low-density non-crystalline InGaZnO4 (mass density 4.75 g/cm³), O atom (bonded to 1 In, 1 Ga and 1 Zn; 3.67 Å from the defect) at interstitial H (charge -1; as a hydroxyl; nearest metals Ga at 2.4 Å, Zn at 2.6 Å, In at 2.8 Å, Zn at 3.3 Å and Zn at 3.4 Å)
functional: r2SCAN meta-GGA
remark: not checked against measurements; a learned potential made the glass; metals trap two of the electrons, and in HSE06 such forms are almost never as stable as charge +1; includes a lasting rearrangement of the glass; without the cell's charged background, about 0.2 eV higher per unit of positive charge; with the core hole its sign may differ
initial-state O 1s binding energy relative to the average for oxygen in the defect-free film: -0.39 eV
ΔEB(O 1s, initial state) with respect to the same site in the defect-free cell: -0.37 eV